Simulation summary

monoclinic C4H4I2HgN2 [C2/c, monoclinic] was studied in rVV10 (remark: doubtful), where its m_h* (harmonic average over directions) equals 0.728 mₑ.
tetragonal CaHfN2 (calcium hafnium nitride) [P4/nmm, tetragonal] was studied in r2SCAN meta-GGA, where its volume equals 15.7 A^3/atom.
Within DFT (PBEsol), orthorhombic V-Co compound V2Co3 [Cmcm, orthorhombic] is found to have a minimum optical phonon frequency ω_min at the Γ point (imaginary modes negative) of 109.1 cm-1.
orthorhombic Zr3NiO (zirconium nickel oxide) [Cmcm, orthorhombic] (-1% biaxial strain in the (001) plane) was studied in PBEsol+DMFT, where its largest paramagnetic-state d-shell local moment at long times equals 0.053 μ_B, its maximum equal-time d-shell moment equals 1.058 μ_B and its mass enhancement m*/m equals 1.056.